Calculated properties

Formula; Symmetry; Functional; Result
cubic ordered Mg0.75Hg0.25Te; No. 215; r2SCAN+rVV10, harmonic; "frequency of the lowest-lying optic mode at the Brillouin-zone centre (r²SCAN, imaginary taken as negative) 31 cm⁻¹; r2SCAN maximum zone-center phonon frequency without the nonanalytic correction 271 cm⁻¹; min. cell-doubling phonon freq. (r2SCAN, imaginary as negative) 24 cm⁻¹; max. imag. phonon freq. (r2SCAN, listed as negative, 0 if none) 0 cm⁻¹; maximum phonon wavenumber at the r2SCAN level 285 cm⁻¹; r²SCAN mean phonon frequency 141 cm⁻¹"
monoclinic Ag2HfTe3; No. 12; r2SCAN, harmonic; "frequency of the lowest-lying optic mode at the Brillouin-zone centre (r²SCAN, imaginary taken as negative) 26 cm⁻¹; r2SCAN maximum zone-center phonon frequency without the nonanalytic correction 182 cm⁻¹; min. cell-doubling phonon freq. (r2SCAN, imaginary as negative) 14 cm⁻¹; max. imag. phonon freq. (r2SCAN, listed as negative, 0 if none) 0 cm⁻¹; maximum phonon wavenumber at the r2SCAN level 188 cm⁻¹; r²SCAN mean phonon frequency 102 cm⁻¹"
hexagonal Li2Pt; No. 191; r2SCAN, harmonic; "frequency of the lowest-lying optic mode at the Brillouin-zone centre (r²SCAN, imaginary taken as negative) -65 cm⁻¹; r2SCAN maximum zone-center phonon frequency without the nonanalytic correction 498 cm⁻¹; min. cell-doubling phonon freq. (r2SCAN, imaginary as negative) 40 cm⁻¹; max. imag. phonon freq. (r2SCAN, listed as negative, 0 if none) -65 cm⁻¹; maximum phonon wavenumber at the r2SCAN level 508 cm⁻¹"
Zr4BN; Imma; r2SCAN, harmonic; "frequency of the lowest-lying optic mode at the Brillouin-zone centre (r²SCAN, imaginary taken as negative) 138 cm⁻¹; r2SCAN maximum zone-center phonon frequency without the nonanalytic correction 647 cm⁻¹; min. cell-doubling phonon freq. (r2SCAN, imaginary as negative) 68 cm⁻¹; max. imag. phonon freq. (r2SCAN, listed as negative, 0 if none) 0 cm⁻¹; maximum phonon wavenumber at the r2SCAN level 649 cm⁻¹; r²SCAN mean phonon frequency 290 cm⁻¹"